Computed values

ZrRhGa (Pnma) by r2SCAN => interband imaginary permittivity ε″ at 0.5 eV 43, interband imaginary permittivity ε″ at 0.75 eV 36, interband imaginary permittivity ε″ at 1 eV 37, interband imaginary permittivity ε″ at 1.25 eV 33, interband imaginary permittivity ε″ at 1.5 eV 30, interband imaginary permittivity ε″ at 2 eV 21